At the GGA-PBE level, cubic PtNi₇ [Fm3̄m] shows a magnetic moment of 0.62 μB per atom. At the r2SCAN meta-GGA level, trigonal Mn₂K₁₄O₉ [P3̄] shows a magnetic moment of 0.40 μB per atom. According to SCAN, BiRuFe2O6 [R3] has a magnetic moment of 0.10 μB per atom. According to GGA-PBE, PdCo3 [R-3m] (-2.25% biaxial strain in the (0001) plane) has a magnetic moment of 1.33 μB per atom. At the r2SCAN meta-GGA level, hexagonal Cr₃SnNa₂O₈ [P6₃mc] shows a magnetic moment of 0.57 μB per atom. According to GGA-PBEsol, ZrCo2H4 [I41/a] has a magnetic moment of 0.32 μB per atom. According to GGA-PBEsol, orthorhombic Co₂MnB [Pnma] has a magnetic moment of 1.19 μB per atom. At the GGA-PBE level, orthorhombic Pt₂Fe₅Ru [Cmmm] shows a magnetic moment of 1.65 μB per atom. At the DFT-LDA level, MnAlPb [P4/nmm] shows a magnetic moment of 0.65 μB per atom. According to WC, hexagonal FeGe [P6/mmm] (spins ferromagnetic) has a magnetic moment of 0.64 μB per atom. In the lab, FeGe (B20, P213) shows a saturation moment per atom of 0.5 μB (bulk, field-saturated helimagnet). According to r2SCAN meta-GGA, Ti2Ag [P63/mmc] has a magnetic moment of 0.82 μB per atom. At the GGA-PBEsol level, monoclinic Mn₂CaSi₄O₁₂ [C2] shows a magnetic moment of 0.42 μB per atom.